Q: What does TASK give for interstitial O in the near-interface region of the Al2O3/GaN(0001) system (0.0 Å into the GaN from interface 2, the N face, (000-1), of GaN against Al2O3, bonded to 3 Ga at charge +2, bonded to 3 Al at charge -2) (remark: one site in one model; a metastable level in HSE06; not converged with the cell's size; the same calculation in HSE06 missed its lab check)?
A: The transition level above valence band of GaN (0/-1) is 1.50 eV.

Task: estimate the HISS result for a N3≡Si• dangling bond near the Si3N4/GaN(1-100) interface (distance from interface 2 into the amorphous Si3N4: 5.0 Å) (remark: one site in one model; the same calculation in HSE06 missed its lab check).
Answer: transition level above valence band of GaN (+1/-1) 3.85 eV

Task: estimate the TASK result for the H-decorated V_O near the interface between SiO2 and GaN(1-100) (distance from interface 1 into the amorphous SiO2: 0.7 Å) (remark: one site in one model; one charge is only metastable; the passivant doesn't stay bonded at the defect; the same calculation in HSE06 missed its lab check).
Answer: transition level above valence band of GaN (+3/+1) -0.09 eV